{"compound": "SrAu2BiF8", "space_group": "P-1", "method": "PBEsol", "formation energy from the elements [eV/atom]": -1.9}
{"compound": "Hf2TaS2Se4", "space_group": "Cm", "method": "rev-vdW-DF2", "formation energy from the elements [eV/atom]": -1.3}
{"compound": "TaRe2S4Se2", "space_group": "P3m1", "method": "vdW-DF3-opt2", "remark": "doubtful: it includes the strain energy of another functional's geometry", "formation energy from the elements [eV/atom]": -0.5}
{"compound": "PtPdNiGa", "space_group": "Pmmm", "method": "MACE-MPA-0 (machine-learned potential)", "formation energy from the elements [eV/atom]": -0.4}
{"compound": "Lu3Co2Zn", "space_group": "P4/mmm", "method": "r2SCAN", "formation energy from the elements [eV/atom]": -0.3}
{"compound": "Y2ZrO3", "space_group": "P-3m1", "method": "r2SCAN", "formation energy from the elements [eV/atom]": -2.9}
{"compound": "AgInBi", "space_group": "R3m", "method": "LDA", "remark": "doubtful: it includes the strain energy of another functional's geometry", "formation energy from the elements [eV/atom]": 0.1}
{"compound": "TiSn2VSe3S5", "space_group": "Pm", "method": "MS-PBEl", "remark": "doubtful: it includes the strain energy of another functional's geometry", "formation energy from the elements [eV/atom]": -0.6}
{"compound": "LaLuP2", "space_group": "Imma", "method": "MACE-MPA-0 (machine-learned potential)", "formation energy from the elements [eV/atom]": -1.5}
{"compound": "TiTa2W8", "space_group": "C2/m", "method": "PBEsol", "formation energy from the elements [eV/atom]": -0.1}
{"compound": "Sc7BiO4Te8", "space_group": "I4mm", "method": "PBEsol", "formation energy from the elements [eV/atom]": -1.7}
{"compound": "Mg3SnZn3O7", "space_group": "R3m", "method": "PBEsol", "formation energy from the elements [eV/atom]": -1.9}
{"compound": "YbRu3B2", "space_group": "P6/mmm", "method": "TPSS", "formation energy from the elements [eV/atom]": -0.3}
{"compound": "Ca2AuGaSe4", "space_group": "I-42m", "method": "PET-MAD-S 1.6 (machine-learned potential)", "formation energy from the elements [eV/atom]": -1.2}
{"compound": "Zr4VC4", "space_group": "I4/m", "method": "r2SCAN", "formation energy from the elements [eV/atom]": -0.8}
{"compound": "MgSn2S2Se", "space_group": "I4mm", "method": "HSE06", "remark": "doubtful: it includes the strain energy of another functional's geometry", "formation energy from the elements [eV/atom]": -0.7}